Cu3Ni4Ti(100) surface [I4/mmm], 3.6 Å film; r2SCAN; surface energy γ: 2.16 J m-2
NiPd3 [P4/mmm], neutral Ni-on-Pd antisite (next to 4 Ni and 8 Pd), 32-atom cell; r2SCAN; average outward displacement of the defect's nearest neighbors: -0.041 angstrom; maximum atomic displacement in the host lattice: 0.059 angstrom
Cu4CaSi3 [P4/mmm]; HSE06; near-Fermi-level density of states (DOS, window half-width ≈ 0.4 eV): 0.294 states/eV per atom
Pd6Ba2SiP [R-3m], neutral C interstitial, 30-atom cell; r2SCAN+SOC; near-Fermi-level density of states (DOS, window half-width ≈ 0.4 eV): 0.322 states/eV per atom
Pd7Ru [Fm-3m], Ru-site Mn, 1 in 4; r2SCAN (remark: doubtful); substitutional energy: -2.12 eV
Nb5Te4 [I4/m], Nb-site Ge (12-fold site), 1 in 15; HSE06 (remark: doubtful: the cells may differ in a second way, such as a distortion that only some of them made, so their differences needn't come from the stated change); substitutional energy: -0.30 eV
CaLi2Br4(110) surface [C2/m], 16.2 Å film; PBEsol+D3(BJ); ionization potential: 6.78 eV
Mg5In [Amm2], (100) surface, 9.7 Å film; HSE03; work function Φ: 3.54 eV